{"compound": "α-Al2O3", "space_group": "R-3c", "system": "hafnium-silicon pair (Hf_Al–Si_Al), charge 0, C3 symmetry, atom: the defect's Si, with 3 O as neighbours", "method": "r2SCAN meta-GGA", "Einstein wavenumber ν̃_E in the stiffest direction with the remaining atoms held fixed [cm⁻¹]": 543, "ν̃_E (intermediate-stiffness axis, all other atoms fixed) [cm⁻¹]": 533, "Einstein-oscillator wavenumber ν̃_E for one atom vibrating along its axis of smallest force constant in an otherwise rigid lattice [cm⁻¹]": 532}
{"compound": "4H-SiC", "space_group": "P63mc", "system": "arsenic-nitrogen pair (As_Si–N_i), 4H polytype, charge +1, C1 symmetry, atom: the defect's N, with 1 C and 2 Si as neighbours", "method": "r2SCAN meta-GGA", "Einstein wavenumber ν̃_E in the stiffest direction with the remaining atoms held fixed [cm⁻¹]": 1035, "ν̃_E (intermediate-stiffness axis, all other atoms fixed) [cm⁻¹]": 904, "Einstein-oscillator wavenumber ν̃_E for one atom vibrating along its axis of smallest force constant in an otherwise rigid lattice [cm⁻¹]": 352}
{"compound": "HfO2", "space_group": "Pca21", "system": "N on O's site next to Sr on Hf's site, charge -1, at a 3-fold site of O, C1 symmetry, atom: the defect's N, with 1 O, 3 Hf and 1 Sr as neighbours", "method": "HSE06 at r2SCAN's lattice", "Einstein wavenumber ν̃_E in the stiffest direction with the remaining atoms held fixed [cm⁻¹]": 728}